Simulation summary

Mo3Al in Pm-3n, He trapped at a vacancy of Mo, He next to 10 Mo and 4 Al / r2SCAN / Bader charge of He: -0.12 e / Bader volume of He: 5.4 Å³
quartz (SiO$_{2}$) in P3$_{2}$21, trigonal, Ir$_{\mathrm{i}}$ defect, +2 charge state, S = 1/2, symmetry close to C1 / HSE06 / net spin on all the Ir atoms: 0.85 electrons / net spin on all the O atoms: 0.14 electrons / net spin on all the Si atoms: 0.00 electrons